Simulation summary

* SrPt$_{4}$As$_{6}$ (space group C2/c, no. 15): r²SCAN+SOC (remark: The undoped crystal's own electrons and holes change the coefficient by 10 μV/K or more up to 10¹⁹ per cm³ at 600 K and up to 10²⁰ at 900 K, and the second set's often at heavier doping and lower temperature too. Those values, of which some even have their sign reversed, hang on the gap, and on giving electrons and holes the same relaxation time. r2SCAN usually makes a gap too narrow. HSE06 gives these bands a gap of 0.49 eV) undoped Seebeck coefficient along the second-best conducting direction at 300 K 4 μV/K, undoped Seebeck coefficient along the second-best conducting direction at 900 K 9 μV/K
* NdIrSi (space group P213), 193Ir Mössbauer spectrum: r²SCAN ΔE$_{Q}$(Ir) 5.02 mm/s, electric field gradient (EFG) V$_{zz}$ at iridium nuclei 32.5 ×10²¹ V/m², η of the EFG at Ir 0.00